Computed values

Compound	Space group	System	Method	Remark	Result
dissociation of adsorbed AlH2(N(CH3)3) into adsorbed AlH2 and adsorbed N(CH3)3 on Ir(111)	-	-	harmonic transition-state theory on r2SCAN+rVV10//rev-vdW-DF2	the same calculation in rev-vdW-DF2 missed its lab check on barriers; a bond is so stretched that an adsorbate may be little more than its pieces	log₁₀(k_−1/s⁻¹), reverse step, per site with θ = 1 for each reacting adsorbate, T = 300 °C 3.2
the reaction CH3N(CH3)CH2CHN(CH3)CH3* → CH3N(CH3)CH2CN(CH3)CH3* + H* on Ni(111)	-	-	optB88-vdW//rev-vdW-DF2	the same calculation in rev-vdW-DF2 missed its lab check	ETS − EIS, with the adsorbed reactant as initial state 0.59 eV
gaseous Cr(CO)6	-	name: hexacarbonylchromium	ωB97M-V without VV10//ωB97X-D3(BJ)	-	electric dipole moment 0.00 D
pristine Mo(110)	-	reaction MoCl5 → MoCl4* + Cl* at a full inhibitor layer of HCOOH (bound by HCOOH → CHO2* + ½ H2; 7.2 per nm²), less one molecule per cell,, 1.54 nm² cell	r2SCAN+rVV10	not checked against measurements; from a constrained structure, not a true saddle; the inhibitors move aside, over an unknown barrier	apparent activation energy relative to the separated reactants -1.79 eV; Ea from the adsorbed state 1.00 eV
α-quartz SiO2	-	C_Si–Li_i complex, charge +1, C2 symmetry, local vibrational mode: the highest of 3, in a phonon gap	r2SCAN	its lab check passed, but had no case like this	harmonic vibrational wavenumber 984 1/cm; harmonic LVM frequency (defect carbon as ¹³C instead of ¹²C) 968 1/cm
SiO2/Si(110) interface	-	O atom (bonded to 2 Si at 1.56 to 1.83 Å with an angle of 173°; 3.6 Å from the defect's centre; 3.5 Å into the amorphous SiO2 from the interface) at an O dangling bond (backed by one Si) (charge -1; 5.8 Å into the amorphous SiO2 from the interface) in a stack	r2SCAN ΔSCF on HSE06 geometries	atoms' shifts narrowly missed their lab check; one small model of the interface; atoms move off their sites	EB(O 1s, with defect) − EB(O 1s, same atom without defect) -2.55 eV
monoclinic ZrO2	No. 14	C_O–Si_Zr complex, charge +4, at a 3-fold site of O, C1 symmetry, local vibrational mode: the 2nd highest of 3, mainly a stretch of O-C	r2SCAN	its lab check passed, but had no case like this	harmonic vibrational wavenumber 1360 1/cm; harmonic LVM frequency (defect carbon as ¹³C instead of ¹²C) 1325 1/cm; ω_harm (¹⁶O→¹⁸O, one O at 1.30 Å from defect C) 1338 1/cm
otherwise bare anatase TiO2(101) slab carrying 0.9 adsorbed HBr per nm²	-	1.16 nm² cell	HSE06//r2SCAN+rVV10	-	HOMO level of the slab relative to vacuum -7.81 eV; LUMO energy of the slab with respect to the vacuum level -4.94 eV
amorphous In-Ga-O with In:Ga = 1:2	-	O atom (bonded to 1 In and 2 Ga; 3.10 Å from the defect) at interstitial H (charge +1; as a hydroxyl; nearest metals Ga at 2.4 Å, In at 2.5 Å, Ga at 2.6 Å, In at 2.7 Å and Ga at 2.8 Å)	r2SCAN	such values missed their lab check; a learned potential made the glass	¹⁷O C_Q 5.23 MHz; η (EFG) 0.56
Be-doped wurtzite ZnO with Be on 4.17% of cation sites	-	stress-free, one quasi-random Zn46Be2O48 cell, uniform polarization reversal through the layered hexagonal structure	r2SCAN+rVV10	-	VTS per cation 22.09 Å3; c/a ratio at the transition state 1.327; calculated Eg (at the transition state) 1.6 eV
gaseous Mn(O2CH)⁺	-	sextet, cation of: (formato)manganese	ωB97X-D3(BJ)	-	Hirshfeld partial charge on manganese 1.08 e; Hirshfeld charge on the formato ligand -0.08 e; Mn Hirshfeld spin population 4.77; Hirshfeld spin population on the formato ligand 0.23
the aqueous cleavage of the Si-O bond of SiF3-OSiH3 (a cluster model of SiO2) by NH2O⁻	-	3 further explicit waters, etchant at 1 mol/L, associative path	B3LYP-D4/C-PCM	this method missed its lab check	rise in G at 25 °C evaluated between the same two points as the ωB97M-V barrier 54.2 kJ/mol
formation of a rearranged MnO3⁺ ion via e⁻ + MnO3Cl → MnO3⁺ + Cl + 2e⁻ in the gas phase	-	-	ωB97M-V//ωB97X-D3(BJ)	not checked against measurements; unsure, as CCSD(T) disagrees; the double hybrid and the other functionals disagree; spin-contaminated	thermochemical threshold at 0 K 12.28 eV
C5H4C2H5 adsorbate layer on the ruthenium (10-11) surface	-	0.93 nm² cell	r2SCAN+rVV10//rev-vdW-DF2	not checked against measurements; a forced packing, past saturation	average formation energy per adsorbed species at 4.3 per square nanometre, relative to CH4 and H2 in the gas phase 6.53 eV
pristine W(110)	-	reaction C2H3O2* → C2H3O* + O* at a full inhibitor layer of acetic acid (bound by AcOH → C2H3O2* + ½ H2; 7.4 per nm²), 1.48 nm² cell	r2SCAN+rVV10	this method missed its lab check on layers' densities and losses; the products may lie far above their lowest places	energy of reaction to the adsorbed products 2.00 eV
Ta- and N-doped o-ZrO2 (Pca2₁), Ta on 6.25% of cation sites and N on 3.12% of anion sites	-	stress-free, one quasi-random Zr30Ta2O62N2 cell	HSE06	not checked against measurements	calculated Eg (counting any defect levels) 4.9 eV
Si(100)-(2×1):H with one H per dimer atom	-	etch step (*Si)2(*SiH)SnF + HF(g) + H2O(g) → (*Si)2SnF2 + *SiH2 + H2O(g) (HF breaking the Sn-Si dimer bond, with H2O as the proton's relay; Sn in place of the reacting Si atom), 1.18 nm² cell	HSE06-D3(BJ)//r2SCAN+rVV10	not checked against measurements	pre-reaction coadsorption energy of the two molecules (negative values indicate binding) -0.98 eV; energy of reaction for infinitely separated reactants and products -0.36 eV; ΔE (separated reactants → adsorbed products) -0.72 eV; energy required to desorb the volatile reaction product 0.36 eV
ZnInGaO4	R3m	Mg on Ga's site	HSE06	a lower state may be missing; a further charge may be stable; not checked against measurements	minimum stable charge q_min -1 e
gaseous AlCl(NH2)⁺	-	singlet, cation of: amidochloroaluminium	ωB97X-D3(BJ)	-	Al–Cl separation 1.999 Å; Al–N separation 1.708 Å; angle between the Al–Cl and Al–N bonds 180 deg
bare Cu(111)	-	Si atom (in C3H7Cl2Si; bonded to C and 2 Cl, and to 2 Cu of the surface) of reacted Si(nPr)Cl3 (split into C3H7Cl2Si (on Cu) and Cl (on Cu)), coverage 1.14 per nm²	PBEsol ΔSCF on r2SCAN+rVV10 geometries	its lab check passed, but had no case like this; other products may be lower	Si 2p3/2 core-level binding energy relative to EF (calibrated against one experimental peak) 100.90 eV
wurtzite AlN with Li on 12.5% of the cation sites and P on 12.5% of the cation sites	-	stress-free, one quasi-random Al36Li6P6N48 cell	r2SCAN	-	longitudinal wave velocity along the c axis at constant electric displacement 9.63 km/s
Al in place of Hf paired with a vacancy of O at the 180° domain wall on (100) in polar orthorhombic (Pca21) HfO2	-	with the tetragonal pattern reversed and the polar layers in register, charge +1, defect at (0, 0, 0) and (-0.25, -0.25, 0.25) of the non-polar parent's cell, 3-fold O site, one defect per 51 Å² of wall, wall moving with oxygen crossing the cation plane	HSE06 on r2SCAN+rVV10 geometries	not checked against measurements; the wall slides freely from some places; a well on the path isn't counted; uncorrected for its images' field, which can attract the wall	overall DW propagation barrier across the defect site (easier direction) 0.879 eV; Ea for domain-wall motion past the defect (overall, hard direction) 1.079 eV
amorphous In-Ga-O with In:Ga = 3:1	-	O atom (bonded to 2 In and 1 Ga; 2.78 Å from the defect) at interstitial H (charge +1; as a hydroxyl; nearest metals In at 2.7 Å, In at 2.8 Å, In at 2.8 Å, Ga at 3.0 Å and In at 3.2 Å)	r2SCAN	not checked against measurements; a learned potential made the glass; includes a lasting rearrangement of the glass; without the cell's charged background, about 0.2 eV higher per unit of positive charge; with the core hole its sign may differ	ΔEB(O 1s, initial state) with respect to the pristine-film O average -0.28 eV; defect-induced initial-state shift in the O 1s binding energy of the same atom -0.28 eV
gas-phase ion-pair formation e⁻ + Fe(CO)4(OH2) → Fe(CO)3(OH2)⁻ (as loosely held pieces) + CO⁺ + e⁻	-	-	B2GP-PLYP-D3(BJ)//ωB97X-D3(BJ)	not checked against measurements; the double hybrid and the other functionals disagree; a ground state's spin is unsure; spin-contaminated; an electronic state is unsure	thermochemical threshold at 0 K 16.88 eV